First-principles data

Within mBJ, Al2SiO5 (Cmcm) (remark: doubtful) is found to have a hole eff. mass (directional harmonic avg.) of 2.529 mₑ.
A 2D slab of monoclinic BiSb3SeTe5 (Cm, No. 8) (2-layer) was studied in LDA, where its hole eff. mass (directional harmonic avg.) equals 0.366 mₑ.
Rb4Cd4O2Se3S (P1) was studied in GGA-PBEsol, where its hole eff. mass (directional harmonic avg.) equals 0.578 mₑ and its ΔH_mix relative to Rb2Cd2OSe2 (C2/m) and Rb2Cd2OS2 (C2/m) equals 1.485 meV/atom.
BaPbZr2O6 (R3) was studied in GGA-PBEsol, where its hole eff. mass (directional harmonic avg.) equals 1.450 mₑ and its ΔH_mix relative to PbZrO3 (R-3) and BaZrO3 (R-3) equals -5.303 meV/atom.
monoclinic SnPb2MgSe4 (C2/m, No. 12) was studied in TM, where its hole eff. mass (directional harmonic avg.) equals 0.219 mₑ.
Within OFR2, monoclinic magnesium tungsten oxide (C2/c, No. 15) (remark: doubtful) is found to have a hole eff. mass (directional harmonic avg.) of 1.450 mₑ.
Within HSE, trigonal TiLiNaF6 (P312, No. 149) (remark: doubtful) is found to have a hole eff. mass (directional harmonic avg.) of 3.110 mₑ.
monoclinic ordered Sr2Si0.5Ge0.5F8 (C2/m, No. 12) was studied in GGA-PBEsol (remark: doubtful), where its hole eff. mass (directional harmonic avg.) equals 2.521 mₑ.
A 2D slab of monoclinic ordered MoSSe0.5Te0.5 (Pm, No. 6) (1-layer-thick film) was studied in r2SCAN+D3(BJ) (remark: doubtful), where its hole eff. mass (directional harmonic avg.) equals 0.652 mₑ.
Within GGA-PBEsol, Ba2PdPtS12 (P-1) is found to have a hole eff. mass (directional harmonic avg.) of 0.854 mₑ and a ΔH_mix relative to BaPtS6 (P-1) and BaPdS6 (P-1) of 0.350 meV/atom.
Within HSE, cubic K2SCl6 (Fm-3m, No. 225) is found to have a hole eff. mass (directional harmonic avg.) of 2.025 mₑ.
Within TASK, monoclinic Sn2SiSe3S (Cm, No. 8) is found to have a hole eff. mass (directional harmonic avg.) of 0.270 mₑ.